DFT results

1. amorphous SiO2 surface with an OH density of 4.1 nm⁻², reaction O-[C6H15Si]* + MoO2Cl2 → O-MoOCl2(O[C6H15Si])* at a full inhibitor layer of butyl(dimethylamino)dimethylsilane (bound by SiMe2(nBu)(NMe2) + H* → SiC6H15* + C2H7N; 2.1 per nm²), less one molecule per cell,, 1.45 nm² cell: r²SCAN+rVV10 (remark: an unconfirmed saddle; one patch of a glass that a learned potential made; the slab has a lower form) TS Si···O distance, shorter reacting contact 1.90 Å, longer forming-or-breaking Si-O distance at the TS 2.06 Å, d(Mo–O) of the reacting pair at the TS 2.39 Å